DFT results

- amorphous phase of InGaZnO<sub>4</sub> (270 K/ps quench), Zn atom (with a share of the trapped electrons; neighbours O at 2.00, 2.01, 2.14 and 2.15 Å; nearest metal In at 2.72 Å; 5.16 Å from the defect) at an O vacancy holding one H (charge -1; as H on metal; the missing O was bonded to 2 In and 2 Ga; nearest metals Ga at 2.1 Å, In at 2.4 Å, Ga at 2.4 Å, In at 2.8 Å and In at 3.2 Å): HSE06 on r2SCAN geometries (remark: such values missed their lab check; a learned potential made the glass; it may ionize in a larger cell; metals trap two of the electrons, and in HSE06 such forms are almost never as stable as charge +1; includes a lasting rearrangement of the glass; the sign means little, as η is near 1) zinc-67 quadrupolar coupling C_Q 15.0 MHz, quadrupolar asymmetry parameter η<sub>Q</sub> 0.98